DFT results

Li4VBr6F [I-4m2] | r2SCAN+rVV10 | formation energy -1.71 eV per atom
intermetallic MgNi2Ga [Fm-3m] | r2SCAN meta-GGA | ρ 7.01 g/cc | energy above the lowest-energy combination of other phases 10 meV per atom | E_coh 3.77 eV per atom | density of states at the Fermi energy 0.56 per eV per atom
intermetallic WFe4NiAl4 [R-3m] | r2SCAN meta-GGA | formation energy -0.25 eV per atom
As3Sb [R3] | r2SCAN+rVV10 | formation energy 0.05 eV per atom
NaMnF5 [C2/m] | r2SCAN meta-GGA | cell volume per atom 13.4 Å^3/atom
manganese uranium oxide (MnU2O6) [I4/mmm] | r2SCAN+U | largest site-resolved magnetic moment 4.39 μ_B | magnetic polarization J 0.74 T | E(lowest non-FM order) − E(FM) 9 meV per magnetic atom
intermetallic KBaCd3Bi4 [Cmc21] | r2SCAN+rVV10 | cell volume per atom 31.1 Å^3/atom
PON [Cc] | HSE06 hybrid DFT | calculated smallest direct gap 6.92 eV